DFT results

compound; symmetry; functional; magnetic moment [μB per atom]
MgSnP2; P4_12_12; r2SCAN; 0.00
Tl2PdSe2; Pbam; HSE06; 0.00